DFT-PBE predicts that the point defect V_{Tl}^0 in CsCl-type CaTl in Pm-3m, No. 221 (32 atoms per supercell) has an average DOS within approximately ±0.4 eV of the Fermi level of 0.562 states/eV per atom.
r2SCAN+D3(BJ) predicts that the point defect Ge_{Al} (site 2 of 2) in monoclinic In4Al2N5P in Cm, No. 8 (1/4 substitution) has an average DOS within approximately ±0.4 eV of the Fermi level of 0.081 states/eV per atom.
optB86b-vdW gives trigonal TaNb3S4Se4 in P3m1, No. 156 (remark: doubtful) an average DOS within approximately ±0.4 eV of the Fermi level of 0.692 states/eV per atom.
WC gives rock-salt VC in Fm-3m an average DOS within approximately ±0.4 eV of the Fermi level of 0.559 states/eV per atom.
DFT-r2SCAN gives the point defect V_{B}^0 in hexagonal manganese diboride (MnB2) in P6/mmm, No. 191 (24 atoms per supercell) (remark: not the ground state) an average DOS within approximately ±0.4 eV of the Fermi level of 0.332 states/eV per atom, a near-EF spin polarization of 1.01 %, a M_tot per cell of 18.39 μ_B and a highest spin moment of any atom of 2.465 μ_B.
GFN1-xTB (tight binding) gives a neutral Sn vacancy in SnGe5Si2 in P3m1 (32-atom cell) an average DOS within approximately ±0.4 eV of the Fermi level of 0.305 states/eV per atom.
DFT-PBEsol predicts that the point defect Ga_{Al} (next to 2 Co and 6 Ni) in trigonal CoNi2Al3 in P-3m1, No. 164 (1/18 substitution) has an average DOS within approximately ±0.4 eV of the Fermi level of 0.584 states/eV per atom, a near-EF spin polarization of -1.84 % and a highest spin moment of any atom of 0.070 μ_B.
PBE+D3(BJ) predicts that Se substituting for P in Al2NP in C222 (under +0.8% of biaxial strain in the (110) plane (on the ordered crystal's own axes), 1 in 8) has an average DOS within approximately ±0.4 eV of the Fermi level of 0.061 states/eV per atom.